Simulation summary

## amorphous Si3N4 with 4.3 NH2 and 4.3 NH per nm², reaction N-H* + Hf(MeCp)2Me(OMe) → N-Hf(MeCp)2(OMe)* + CH4 (Hf(MeCp)2Me(OMe) = methoxo(methyl)bis(methylcyclopentadienyl)hafnium) at a full inhibitor layer of acetic acid (bound by AcOH + NH2* → C2H3O2* + NH3; 4.3 per nm²), 1.16 nm² cell, gas at 10 Pa
transition-state theory on optB88-vdW//r2SCAN+rVV10 results
remark: not checked against measurements; a spectator ligand has slipped on or left its metal; its edge-sharing tetrahedra may be unusually reactive; one patch of a glass that a learned potential made; the slab has a lower form; with estimated vibrations
log10(net TOF / s⁻¹) at 150 °C, without competing reactions: -22.5
log10(net TOF / s⁻¹) at 250 °C, without competing reactions: -19.1
log10(net TOF / s⁻¹) at 350 °C, without competing reactions: -16.8

## H atom elimination from CH2I upon gas-phase electron capture to leave the CHI⁻ anion
CCSD(T)//ωB97X-D3(BJ) results
remark: not checked against measurements
0 K thermochemical limit for the reaction: 2.68 eV

## fluorinated wurtzite ZnO (10-10) surface with an F coverage of 11.9 nm⁻², ligand transfer F* + Hhfac → hfac* + HF, which hands hfac to a top Zn atom (originally bonded to 4 F and 1 O), 1.34 nm² cell
r2SCAN+rVV10 results
remark: this method missed its lab check on barriers; a lower path may exist; the saddle may be that of another motion; the surface is metastable, as it has a lower form
barrier height measured from the adsorbed state: 0.45 eV
saddle-point energy relative to the separated reactants: -0.54 eV
E_TS − E_products(ads): 0.27 eV
maximum energy climb along the path through desorption, from any state to a later one: 0.61 eV

## the reaction Ni(iPr-amd)2* → Ni(iPr-amd)* + iPr-amd* on Al/Ni-terminated NiAl(110), iPr-amd: N,N'-diisopropylacetamidinate
r2SCAN+rVV10//rev-vdW-DF2 results
remark: the same calculation in rev-vdW-DF2 missed its lab check; the barrier may be far too high, as the path may not begin at the reactant's lowest pose; only an estimate, as no saddle converged
activation energy from the adsorbed reactant: 1.17 eV
E_a,app (from the gas-phase reactant): -1.05 eV